Calculated properties

r2SCAN + transition-state theory run on interstitial H in a-InGaZnO4 at a reduced density of 4.75 g/cm³, structure 4, 168 atoms per cell (remark: a learned potential made the glass; not checked against measurements) finished: proton diffusivity relative to that of the deuteron at 100 °C = 3.6, proton diffusivity relative to that of the deuteron at 200 °C = 2.5, proton diffusivity relative to that of the deuteron at 300 °C = 2.1, proton diffusivity relative to that of the deuteron at 400 °C = 1.9
r2SCAN + transition-state theory run on interstitial H in amorphous In-Ga oxide (In:Ga = 3:1), 180-atom sample no. 1 (remark: a learned potential made the glass; not checked against measurements) finished: proton diffusivity relative to that of the deuteron at 100 °C = 1.1, proton diffusivity relative to that of the deuteron at 200 °C = 1.1, proton diffusivity relative to that of the deuteron at 300 °C = 1.1, proton diffusivity relative to that of the deuteron at 400 °C = 1.2
r2SCAN + transition-state theory run on interstitial H in amorphous In-Ga-Zn-O with an In:Ga:Zn atomic ratio of 3:1:2, structure 2, 168 atoms per cell (remark: a learned potential made the glass; not checked against measurements) finished: proton diffusivity relative to that of the deuteron at 100 °C = 1.3, proton diffusivity relative to that of the deuteron at 200 °C = 1.2, proton diffusivity relative to that of the deuteron at 300 °C = 1.2, proton diffusivity relative to that of the deuteron at 400 °C = 1.3
r2SCAN + transition-state theory run on amorphous indium zinc oxide (In:Zn = 1:3 in atomic ratio) with interstitial hydrogen, structure 2, 153 atoms per cell (remark: a learned potential made the glass; not checked against measurements) finished: proton diffusivity relative to that of the deuteron at 100 °C = 1.5, proton diffusivity relative to that of the deuteron at 200 °C = 1.4, proton diffusivity relative to that of the deuteron at 300 °C = 1.3, proton diffusivity relative to that of the deuteron at 400 °C = 1.2
r2SCAN + transition-state theory run on interstitial H in amorphous In-Ga-Zn oxide (In:Ga:Zn = 3:1:1), 168-atom sample no. 5 (remark: a learned potential made the glass; not checked against measurements) finished: proton diffusivity relative to that of the deuteron at 100 °C = 1.5, proton diffusivity relative to that of the deuteron at 200 °C = 1.4, proton diffusivity relative to that of the deuteron at 300 °C = 1.4, proton diffusivity relative to that of the deuteron at 400 °C = 1.4
r2SCAN + transition-state theory run on amorphous indium zinc oxide (In:Zn = 5:1 in atomic ratio) with interstitial hydrogen, structure 3, 174 atoms per cell (remark: a learned potential made the glass; not checked against measurements) finished: proton diffusivity relative to that of the deuteron at 100 °C = 3.3, proton diffusivity relative to that of the deuteron at 200 °C = 2.2, proton diffusivity relative to that of the deuteron at 300 °C = 1.8, proton diffusivity relative to that of the deuteron at 400 °C = 1.6